DFT results

We ran LAK on YSc2Al2N5 (R3m) and found that its E_f is -1.59 eV/atom.
When Ag2HgSiS2Te2 (C2) is calculated with r2SCAN, the E_f is -0.27 eV/atom.
We ran GAM on C5H9F4Hg2NO2 (P1) (remark: doubtful: it includes the strain energy of another functional's geometry) and found that its E_f is -0.70 eV/atom.
When Mg2HfBiO6 (R3) is calculated with r2SCAN, the E_f is -2.65 eV/atom.
We ran r2SCAN on C16H24F4CuN2 (C2) (remark: doubtful: it includes the strain energy of another functional's geometry) and found that its E_f is -0.40 eV/atom.
We ran AM05 on Co2Pt7 (P-31m) and found that its E_f is -0.04 eV/atom.
We ran LDA on NpNi2 (R-3m) and found that its E_f is -0.02 eV/atom.
We ran HSE06 on ScGaF6 (R-3) and found that its E_f is -3.50 eV/atom.